Computed values

| Formula | Space group | Method | Heat of formation [eV/atom] |
|---|---|---|---|
| BaPb2F6 | P4mm, No. 99 | r2SCAN meta-GGA | -3.05 |